First-principles data

NiOsAl2 [I4/mmm] was studied in r2SCAN, where its crystal density equals 9.89 g/cm3, its cohesion energy equals 5.57 eV atom⁻¹ and its density of states at the Fermi level equals 0.35 per eV per atom.
HfNi2Be2 [I4/mmm] was studied in r2SCAN, where its crystal density equals 9.08 g/cm3, its decomposition energy ΔEd (compound minus competing phases) equals 77 meV atom⁻¹, its cohesion energy equals 5.04 eV atom⁻¹ and its density of states at the Fermi level equals 0.43 per eV per atom.